Computed values

When a surface Ga atom (bonded to 3 N, and to N of the adsorbate; 0.1 Å below the adsorbate-free surface's top heavy atom; one of 2 alike) beside reacted SiH(NMe2)3 (split into C4H13N2Si (on Ga and N) and C2H6N (on Ga)) on clean GaN(10-10) surface (surface concentration Γ = 1.01 nm⁻²) is calculated with PBEsol ΔSCF on r2SCAN+rVV10 geometries (remark: its lab check passed, but had no case like this; its calibration, in a metal, may not carry over; other products may be lower), the binding energy E<sub>b</sub> of the gallium 2p3/2 level with respect to the vacuum level of the surface without adsorbates (calibrated to one measured line) is 1121.63 eV.
When a surface Ga atom (bonded to 3 As, and to O of the adsorbate; 0.6 Å below the adsorbate-free surface's top heavy atom) beside intact adsorbed acetylacetone (enol) on bare In0.5Ga0.5As(110) (coverage 0.69 per nm²) is calculated with r2SCAN ΔSCF on r2SCAN+rVV10 geometries (remark: its lab check passed, but had no case like this; the alloy is an ordered stand-in; its calibration, in a metal, may not carry over), the binding energy E<sub>b</sub> of the gallium 2p3/2 level with respect to the vacuum level of the surface without adsorbates (calibrated to one measured line) is 1121.96 eV.